{"compound": "Mn2Br3Cl", "space_group": "P21", "method": "r²SCAN+U+rVV10", "largest altermagnetic band splitting [eV]": 0.26, "avg. altermagnetic splitting ΔE_avg [eV]": 0.055, "E(lowest non-altermagnetic order) − E(lowest altermagnetic order) [meV per magnetic atom]": 7.7}
{"compound": "Cu2Pd3F10", "space_group": "P21/c", "method": "r²SCAN", "largest altermagnetic band splitting [eV]": 0.16, "avg. altermagnetic splitting ΔE_avg [eV]": 0.032, "E(lowest non-altermagnetic order) − E(lowest altermagnetic order) [meV per magnetic atom]": 9.6}
{"compound": "FeO (iron(II) oxide)", "space_group": "C2/c", "method": "r²SCAN+U", "largest altermagnetic band splitting [eV]": 0.24, "avg. altermagnetic splitting ΔE_avg [eV]": 0.036, "E(lowest non-altermagnetic order) − E(lowest altermagnetic order) [meV per magnetic atom]": 4.8}
{"compound": "FeO(OH) (ferric oxyhydroxide)", "space_group": "I41md", "method": "r²SCAN", "largest altermagnetic band splitting [eV]": 0.37, "avg. altermagnetic splitting ΔE_avg [eV]": 0.066, "E(lowest non-altermagnetic order) − E(lowest altermagnetic order) [meV per magnetic atom]": 10.4}
{"compound": "Cd1 Mn1 S2", "space_group": "Pna21", "method": "r²SCAN", "largest altermagnetic band splitting [eV]": 0.07, "avg. altermagnetic splitting ΔE_avg [eV]": 0.010, "E(lowest non-altermagnetic order) − E(lowest altermagnetic order) [meV per magnetic atom]": 21.7}
{"compound": "Br4 Cr1 V1", "space_group": "C2/c", "method": "r²SCAN+U+rVV10", "largest altermagnetic band splitting [eV]": 0.15, "avg. altermagnetic splitting ΔE_avg [eV]": 0.029, "E(lowest non-altermagnetic order) − E(lowest altermagnetic order) [meV per magnetic atom]": 4.2}
{"compound": "MnSO4 (manganese(II) sulfate)", "space_group": "Cmcm", "method": "r²SCAN+rVV10", "largest altermagnetic band splitting [eV]": 0.03, "avg. altermagnetic splitting ΔE_avg [eV]": 0.008, "E(lowest non-altermagnetic order) − E(lowest altermagnetic order) [meV per magnetic atom]": 1.4}
{"compound": "Co2(AsO4)F", "space_group": "I41/amd", "method": "r²SCAN+U+rVV10", "largest altermagnetic band splitting [eV]": 0.41, "avg. altermagnetic splitting ΔE_avg [eV]": 0.052, "E(lowest non-altermagnetic order) − E(lowest altermagnetic order) [meV per magnetic atom]": 0.5}
{"compound": "Fe1 Li1 S3 Sc1", "space_group": "R3c", "method": "r²SCAN+rVV10", "largest altermagnetic band splitting [eV]": 0.28, "E(lowest non-altermagnetic order) − E(lowest altermagnetic order) [meV per magnetic atom]": 26.9}
{"compound": "Cu(OH)F (copper hydroxyfluoride)", "space_group": "P21/c", "method": "r²SCAN", "largest altermagnetic band splitting [eV]": 0.18, "avg. altermagnetic splitting ΔE_avg [eV]": 0.044, "E(lowest non-altermagnetic order) − E(lowest altermagnetic order) [meV per magnetic atom]": 1.6}
{"compound": "Mn4 O5 Zn1", "space_group": "I-4", "method": "r²SCAN+U", "largest altermagnetic band splitting [eV]": 0.15, "avg. altermagnetic splitting ΔE_avg [eV]": 0.019, "E(lowest non-altermagnetic order) − E(lowest altermagnetic order) [meV per magnetic atom]": 1.3}
{"compound": "Al1 O4 Ru1", "space_group": "I41md", "method": "r²SCAN+rVV10", "largest altermagnetic band splitting [eV]": 0.80, "avg. altermagnetic splitting ΔE_avg [eV]": 0.185}